Calculated properties

Crystal  Symmetry  Case  Theory  Remark  Result  measured
ScYO3  P3m1, trigonal  constrained to the InScO3 lattice  GW (G₀W₀@PBE)  -  calculated bandgap 5.88 eV  ScYO3 (phase not stated): band gap = 5.8 eV (film, co-sputtered on Ge)
Zr2SrBaO6  P4/mmm, tetragonal  -  r²SCAN  -  density 5.739 g/cm3; mean nearest-neighbour (NN) spacing 2.252 Å; a 4.176 Å; cell length c 8.351 Å; shortest interatomic distance involving Zr 2.060 Å  -
RuNi  P4/mmm, tetragonal  constrained to the NiFe lattice  GGA-PBEsol  -  B_0 451 GPa  -
WVS4  P-6m2  +1.5% biaxial strain in the (10-10) plane  PBE+D3(BJ)  -  cell length c 12.03 Å; density 5.779 g/cm3; mean nearest-neighbour (NN) spacing 2.372 Å; shortest center-to-vertex distance in the V coordination polyhedron 2.342 Å; maximum first-shell bond length around vanadium 2.354 Å; ε_zz (z normal to the (10-10) plane) -0.409 %  -
MoS2  -  sheet, biaxial strain ε_∥ = +2%  GGA-PBEsol  without LO-TO splitting  top zone-centre optical mode 463 1/cm  -
α-Rh2As  -  -  MS2  -  calculated bandgap 0.00 eV  -
Hf3N2  R3m, rhombohedral  (10-10) plane strained biaxially by +1.6%  GGA-PBEsol  -  density of states within about 0.2 eV of the Fermi energy 0.545 states/eV per atom; total energy per atom referenced to zero strain 8.559 meV atom⁻¹; mean in-plane stress (negative in compression) 6.484 GPa  -
CuO  P42/mmc, tetragonal  -  WC  -  density of states within about 0.2 eV of the Fermi energy 0.543 states/eV per atom; mean Fermi velocity ⟨v_F⟩ 3.070 10⁵ m/s  -